DFT (r2SCAN) run on inverse Heusler CoFe2Ge, dilute As dopant (remark: it replaces Ge; with a chemical potential of -0.03 eV for the replaced atom) finished: heat of solution with respect to the pure elemental solute = 0.20 eV
DFT (r2SCAN) run on NiSi2 (Fm-3m), dilute Ta solute (remark: it replaces Si; with a chemical potential of -0.1 eV for the replaced atom) finished: heat of solution with respect to the pure elemental solute = 0.63 eV
DFT (r2SCAN) run on rock-salt manganese mononitride (Fm-3m), dilute Al dopant (remark: it replaces Mn; with a chemical potential of -0.57 eV for the replaced atom) finished: heat of solution with respect to the pure elemental solute = -1.89 eV
DFT (r2SCAN) run on Rh4Si5 (P2_1/m), dilute Ta dopant (remark: it replaces Rh; with a chemical potential of -1.63 eV for the replaced atom) finished: heat of solution with respect to the pure elemental solute = 0.12 eV
DFT (r2SCAN) run on famatinite Cu3SbS4 (I-42m), dilute Nb solute (remark: it replaces Sb; with a chemical potential of -0.85 eV for the replaced atom) finished: heat of solution with respect to the pure elemental solute = -3.61 eV
DFT (r2SCAN) run on Hf2InC MAX phase (P63/mmc), dilute Cu solute (remark: it replaces In; with a chemical potential of -0.94 eV for the replaced atom) finished: heat of solution with respect to the pure elemental solute = 0.80 eV
DFT (r2SCAN) run on CoCu2Al7 (P4/mnc), dilute Si solute (remark: it replaces Al; with a chemical potential of -0.07 eV for the replaced atom) finished: heat of solution with respect to the pure elemental solute = 0.45 eV
DFT (r2SCAN) run on C2GaTa3 (P6_3/mmc), dilute Al dopant (remark: it replaces Ga; with a chemical potential of -0.29 eV for the replaced atom) finished: heat of solution with respect to the pure elemental solute = -0.34 eV
DFT (r2SCAN) run on AgHf2 (I4/mmm), dilute Al dopant (remark: it replaces Ag; with a chemical potential of -0.32 eV for the replaced atom) finished: heat of solution with respect to the pure elemental solute = -0.64 eV
DFT (r2SCAN) run on τ-boride B6Ni21Ta2, dilute Mn dopant (remark: it replaces Ni; with a chemical potential of -0.09 eV for the replaced atom) finished: heat of solution with respect to the pure elemental solute = -0.88 eV
DFT (r2SCAN) run on D03 CoFe3 (Fm-3m), dilute Si dopant (remark: it replaces Co; with a chemical potential of -0.46 eV for the replaced atom) finished: heat of solution with respect to the pure elemental solute = -0.93 eV
DFT (r2SCAN) run on BaIrP (P2_13), dilute Mn dopant (remark: it replaces Ir; with a chemical potential of -0.79 eV for the replaced atom) finished: heat of solution with respect to the pure elemental solute = 0.63 eV
DFT (r2SCAN) run on CdEuPb (P6_3mc), dilute Cu dopant (remark: it replaces Cd; with a chemical potential of -0.29 eV for the replaced atom) finished: heat of solution with respect to the pure elemental solute = 0.20 eV
DFT (r2SCAN) run on hexagonal zirconium monophosphide (P6_3/mmc), dilute Al dopant (remark: it replaces Zr; with a chemical potential of -2.98 eV for the replaced atom) finished: heat of solution with respect to the pure elemental solute = 0.08 eV
DFT (r2SCAN) run on CuNb4Si (P4/mcc), dilute Y dopant (remark: it replaces Nb; with a chemical potential of 0.0 eV for the replaced atom) finished: heat of solution with respect to the pure elemental solute = 1.05 eV
DFT (r2SCAN) run on Yb5Pb3 (P63/mcm), dilute Mn solute (remark: it replaces Yb; with a chemical potential of -0.55 eV for the replaced atom) finished: heat of solution with respect to the pure elemental solute = 1.03 eV
DFT (r2SCAN) run on GeNi4Si3 (P2_1/m), dilute P dopant (remark: it replaces Ge; with a chemical potential of 0.0 eV for the replaced atom) finished: heat of solution with respect to the pure elemental solute = -0.36 eV
DFT (r2SCAN) run on DyGeTi (P4/nmm), dilute Ni dopant (remark: it replaces Ge; with a chemical potential of -2.39 eV for the replaced atom) finished: heat of solution with respect to the pure elemental solute = -0.24 eV
DFT (r2SCAN) run on Mn2TiV (P4/mmm), dilute Nb dopant (remark: it replaces Ti; with a chemical potential of -0.21 eV for the replaced atom) finished: heat of solution with respect to the pure elemental solute = 0.27 eV
DFT (r2SCAN) run on ThCr2Si2-type Ir2Si2Sm, dilute Ba dopant (remark: it replaces Sm; with a chemical potential of -2.93 eV for the replaced atom) finished: heat of solution with respect to the pure elemental solute = -0.54 eV
DFT (r2SCAN) run on rhodium monotelluride (P6_3/mmc), dilute Mn dopant (remark: it replaces Te; with a chemical potential of -0.73 eV for the replaced atom) finished: heat of solution with respect to the pure elemental solute = -0.52 eV
r2SCAN+rVV10 run on alpha-tin monoxide (P4/nmm), dilute N incorporated on the O sublattice (NO) (remark: with a chemical potential of -2.93 eV for the replaced atom) finished: heat of solution with respect to the pure elemental solute = 0.31 eV
DFT (r2SCAN) run on Pt2Si (I4/mmm), dilute Ge solute (remark: it replaces Si; with a chemical potential of -1.88 eV for the replaced atom) finished: heat of solution with respect to the pure elemental solute = -0.81 eV
DFT (r2SCAN) run on Ca2N5W2 (C2/m), dilute Cu dopant (remark: it replaces Ca; with a chemical potential of -2.83 eV for the replaced atom) finished: heat of solution with respect to the pure elemental solute = 0.49 eV
DFT (r2SCAN) run on S2Sc4Se (R-3m), dilute Si dopant (remark: it replaces Se; with a chemical potential of -3.82 eV for the replaced atom) finished: heat of solution with respect to the pure elemental solute = -1.86 eV
DFT (r2SCAN) run on ZrCu2Zn (Fm-3m), dilute Ni solute (remark: it replaces Cu; with a chemical potential of -0.11 eV for the replaced atom) finished: heat of solution with respect to the pure elemental solute = -0.27 eV
DFT (r2SCAN) run on yuanjiangite (AuSn), dilute Nb dopant (remark: it replaces Au; with a chemical potential of -0.21 eV for the replaced atom) finished: heat of solution with respect to the pure elemental solute = 0.82 eV
r2SCAN+rVV10 run on CdI2-type hafnium ditelluride, dilute Al dopant (remark: it replaces Hf; with a chemical potential of -2.89 eV for the replaced atom) finished: heat of solution with respect to the pure elemental solute = -0.75 eV
DFT (r2SCAN) run on Pd3Te2 (Cmcm), dilute Mn dopant (remark: it replaces Pd; with a chemical potential of -0.27 eV for the replaced atom) finished: heat of solution with respect to the pure elemental solute = -0.43 eV
DFT (r2SCAN) run on pyrite-type silicon diphosphide (Pa-3), dilute B incorporated on the P sublattice (BP) (remark: with a chemical potential of -0.07 eV for the replaced atom) finished: heat of solution with respect to the pure elemental solute = 1.74 eV
DFT (r2SCAN) run on FeSi-type cobalt monosilicide, dilute Zn dopant (remark: it replaces Si; with a chemical potential of -0.96 eV for the replaced atom) finished: heat of solution with respect to the pure elemental solute = 0.28 eV
DFT (r2SCAN) run on GdFeO3-type SRO, dilute Y dopant (remark: it replaces Ru; with a chemical potential of -1.27 eV for the replaced atom) finished: heat of solution with respect to the pure elemental solute = -7.60 eV